compound; symmetry; functional; result
monoclinic Rh4SiB; No. 15; DFT (r2SCAN); "ε″ (interband, 3 eV) 11; ε″ (interband, 5 eV) 10"
Mn5Pd10In4Sb; R-3m; DFT (r2SCAN); calculated band gap including spin-orbit coupling 0.00 eV
monoclinic Sr2Zn(BO3)2; No. 12; hybrid DFT (HSE06); calculated band gap 5.8 eV
hexagonal Co3TiO8; No. 186; r2SCAN+U; "Ti NQCC (absolute value) 13.7 MHz; max. NQR freq. (Ti) 2.93 MHz"